Computed values

Calculations on the reactant complex of the gas-phase protolysis MoO2I2 + (CH3)2NNH2 → MoO2(CH3N(CH3)NH)I + HI (multiplicity: singlet) with ωB97M-V//ωB97X-D3(BJ) (remark: not checked against measurements) yield an enthalpy at 298 K relative to the separated reactants of -76.7 kJ/mol.
Calculations on the gas-phase adduct of Rh(NH2)2Cl with NH3 preceding protonolysis to Rh(NH2)3 and HCl (multiplicity: singlet) with PBE0-D3(BJ)//ωB97X-D3(BJ) (remark: not checked against measurements) yield an enthalpy at 298 K relative to the separated reactants of -60.0 kJ/mol.
Calculations on the reactant complex of the gas-phase protolysis ReCl5 + HCOOH → Re(HCOO)Cl4 + HCl (triplet) with PW6B95-D3(BJ)//ωB97X-D3(BJ) (ωB97X-V for some structures) (remark: not checked against measurements; strong spin-orbit coupling is left out) yield an enthalpy at 298 K relative to the separated reactants of -67.3 kJ/mol.
With r2SCAN-D4//ωB97X-D3(BJ), we obtain for the gas-phase adduct of Hf(CH3O)3(OH) with H2O preceding protonolysis to Hf(CH3O)2(OH)2 and CH3OH (multiplicity: singlet) (remark: not checked against measurements) an enthalpy at 298 K relative to the separated reactants of -53.0 kJ/mol.
Calculations on the reactant complex of the gas-phase ligand exchange Co(acac)2 + AlH(CH3)2 → CoH(acac) + Al(acac)(CH3)2 (quartet; acac: acetylacetonate) with ωB97M-V//ωB97X-D3(BJ) (remark: not checked against measurements) yield an enthalpy at 298 K relative to the separated reactants of -98.5 kJ/mol.
With r2SCAN-D4//ωB97X-D3(BJ), we obtain for the reactant complex of the gas-phase ligand exchange PtH2(CH3)Cp + AlH3 → PtH3Cp + AlH2(CH3) (multiplicity: singlet) (remark: not checked against measurements) an enthalpy at 298 K relative to the separated reactants of -57.3 kJ/mol.
Calculations on the product complex of the gas-phase ligand exchange W(CH3)6 + AlCl3 → W(CH3)5Cl + Al(CH3)Cl2 (singlet) with ωB97M-V//ωB97X-D3(BJ) (remark: not checked against measurements) yield an enthalpy at 298 K relative to the separated reactants of -113.9 kJ/mol.
With PBE0-D3(BJ)//ωB97X-D3(BJ), we obtain for the product complex of the gas-phase ligand exchange Sn(N(CH3)2)4 + BH3 → SnH(N(CH3)2)3 + BH2N(CH3)2 (multiplicity: singlet) (remark: not checked against measurements) an enthalpy at 298 K relative to the separated reactants of -248.1 kJ/mol.